Computed values

Q: What does SCAN give for BaAl₂GeO₆ (space group R-3)?
A: The effective mass of electrons is 0.55 m_e.

Q: What does HSE06 give for Cu₂HgSiS₄ (space group I-42m) (pressure: 2 GPa)?
A: The effective mass of electrons is 0.22 m_e.

Task: estimate the HSE06+D3(BJ) result for C₁₃H₁₀N₄O₅ (space group C2) (pressure: 2 GPa).
Answer: effective mass of electrons 2.58 m_e

Task: estimate the PBEsol result for Ba9Te2SeC9 (space group P-62m).
Answer: effective mass of electrons 1.27 m_e

Task: estimate the HSE06 result for KMgAsO₄ (space group I-4).
Answer: effective mass of electrons 0.50 m_e

Q: What does LDA give for Mg₂Zn₃S₄Te (space group R3m) (remark: doubtful: the gap is so narrow that the bands may be inverted)?
A: The effective mass of electrons is 0.16 m_e.

Task: estimate the r2SCAN result for BeSnPAs (space group Cc).
Answer: effective mass of electrons 0.32 m_e

Task: estimate the LDA result for CH4N2Se (space group Pmc21) (+1.8% shear strain between [100] and [001]).
Answer: effective mass of electrons 1.66 m_e

Q: What does LDA give for Zn3InAlSe6 (space group R3) (+3% biaxial strain in the (0001) plane)?
A: The effective mass of electrons is 0.11 m_e.

Task: estimate the r2SCAN result for BiAsO4 (space group I41/a).
Answer: effective mass of electrons 0.57 m_e

Q: What does HSE06+D3 give for C₅H₅Cl₃Hf (space group P2₁/m) (pressure: 1.5 GPa)?
A: The effective mass of electrons is 2.18 m_e.

Task: estimate the OFR2 result for YInCO (space group P6₃mc).
Answer: effective mass of electrons 0.27 m_e

Task: estimate the LDA result for Cs2H2Te (space group C2/c) (+2% biaxial strain in the (010) plane) (remark: doubtful).
Answer: effective mass of electrons 0.64 m_e

Q: What does rev-vdW-DF2 give for W₃S₂Se₂Te₂ (space group P3m1) (pressure: 0.5 GPa)?
A: The effective mass of electrons is 0.59 m_e.

Q: What does SOGGA give for BaPb₄Se₅ (space group Immm)?
A: The effective mass of electrons is 0.28 m_e.

Q: What does rSCAN give for CoRh₃P₄S₄ (space group R3)?
A: The effective mass of electrons is 0.64 m_e.